Calculated properties

PBE+D3(BJ) predicts that HfPtS₄ in No. 10 ([001] axis strained by +1.6%, remaining dimensions unchanged) has an electron effective mass of 0.45 m₀.